Simulation summary

Compound & Symmetry & experiment & Method & Remark & E$_{f}$ [eV per atom] \\
\hline
Pb3CdSe4 & Amm2 & - & vdW-DF3-opt1 & doubtful: it includes the strain energy of another functional's geometry & -0.47 \\
AuCu3-type PuAl$_{3}$ & - & PuAl3 (phase not stated): formation enthalpy = -180.8 kJ/mol & PBEsol & - & -0.41 \\
Sr4PbSe5 & I4/mmm & - & PBEsol & - & -1.76 \\
tetragonal WZnAl$_{2}$ & No. 139 & - & SCAN & doubtful: it includes the strain energy of another functional's geometry & -0.16 \\
orthorhombic SrBi$_{2}$S$_{4}$ & No. 63 & - & rev-vdW-DF2 & - & -1.01 \\
orthorhombic CuHg$_{2}$AlTe$_{4}$ & No. 31 & - & LDA & - & -0.21 \\
CoNiAl2 & Fm-3m & - & HSE06 & - & -0.70 \\
FeGa4Al & I4/mcm & - & PBEsol & - & -0.16 \\